BMe3 adsorbed on α-quartz SiO2(0001) with 9.7 geminal silanols per nm², coverage 0.70 per nm², intact; r2SCAN+rVV10; smallest interatomic distance between non-bonded adsorbate B and surface O atoms 2.44 angstrom